DFT results

Within LDA, C2Ge4PbSi5 (space group Cm) (remark: doubtful: it includes the strain energy of another functional's geometry) is found to have a formation energy referenced to the Cm phases of PbSi5Ge6 and PbSi5C6 of 244.5 meV/atom.